{"compound": "Ge2SnSiO8", "space_group": "P1", "method": "PBE0", "calculated energy band gap [eV]": 5.58}
{"compound": "AlBN2", "system": "germanium replacing boron in a sheet, 1/8 substitution", "method": "LDA", "electron affinity (EA) [eV]": 3.15}
{"compound": "monoclinic In4Te2SeS", "space_group": "No. 6", "system": "sheet, 1L", "method": "PBE+D3(BJ)", "electron affinity (EA) [eV]": 4.23}
{"compound": "cubic NiCu3", "space_group": "No. 221", "method": "PBEsol", "remark": "doubtful", "mean Fermi speed [10⁵ m/s]": 4.913}
{"compound": "trigonal Al2CaGe2", "space_group": "No. 164", "system": "gallium replacing aluminum, 1/12 substitution", "method": "PET-OMAD-S (machine-learned potential)", "substitution energy E_sub [eV]": 0.17}
{"compound": "oP10-CrB4(010)", "system": "8.2 Å thick film", "method": "LDA", "work function φ [eV]": 6.13}
{"compound": "rhombohedral SnCdS2", "space_group": "No. 160", "method": "PET-OMat-S+D3(BJ) (machine-learned potential)", "V/N [Å³/atom]": 27.4}
{"compound": "cubic AlLiC", "space_group": "No. 216", "method": "PET-OMAD-S (machine-learned potential)", "V/N [Å³/atom]": 9.8}
{"compound": "2H-SnS2", "space_group": "P-3m1", "system": "sheet, 4 layers", "lab value": "SnS2 (P-3m1): band gap 2.27 eV (monolayer)", "method": "RPBE+D3(BJ)", "calculated energy band gap [eV]": 1.39}
{"compound": "MgZnSn4O10", "space_group": "Amm2", "method": "PBEsol", "calculated largest energy gap near the Fermi level [eV]": 1.332, "calculated energy gap between occupied and unoccupied states [eV]": 1.332}
{"compound": "AuPTeI", "space_group": "Pmc21", "method": "rVV10", "density of states N(E) averaged over approximately E_F ± 0.4 eV [states/eV per atom]": 0.436}
{"compound": "trigonal Zn3SSeTe", "space_group": "No. 156", "system": "bismuth replacing sulfur (site 2 of 2), 1/6 substitution", "method": "PBEsol", "remark": "doubtful: the moment doesn't fit the electron count, so bands are partly filled on this k-mesh", "total magnetization of the cell [μ_B]": 0.508, "maximum site-projected spin moment [μ_B]": 0.067}